orthorhombic ZnAu5Pd2 (space group Pbam)
functional: r²SCAN
a: 5.748 Å
cell parameter along the b axis: 11.47 Å
cell parameter along the c axis: 3.973 Å